First-principles data

Pt3Se4Te2 [P3m1, no. 156], ultrathin sheet, thickness of 2 layers by PBE+D3(BJ) -> cleavage energy 0.81 J/m²
TaNbN2 [P-3m1], (10-10) surface, 5.1 Å film by PBEsol -> density of states within about 0.2 eV of the Fermi level 0.627 states/eV per atom